1. Ge on Mo's site in amorphous MoN, mean over sites: PBEsol on r2SCAN geometries (remark: not checked against measurements; a learned potential made the glass; sites were chosen for an easy hop of the host's atom) defect-pair binding energy with a neighbouring V_Mo (positive: attractive, negative: repulsive) 0.45 eV